{"compound": "diffusion of the Ti self-interstitial along the (131) twin boundary in C54 TiSi2", "system": "axes ordered a < b < c", "method": "RPBE", "remark": "not checked against measurements; a path might leave an antisite behind; may depend on the cell's width", "migration barrier in the easiest direction minus the bulk's, plus the segregation energy [eV]": -0.29}
{"compound": "diffusion of the pair of substitutional Mg and a vacancy on Si sites along the (114)[1-10] symmetric tilt grain boundary in C11b MoSi2", "method": "RPBE", "remark": "not checked against measurements; may be too low, as the bulk's cell is small", "migration barrier in the easiest direction minus the bulk's, plus the segregation energy [eV]": -2.21}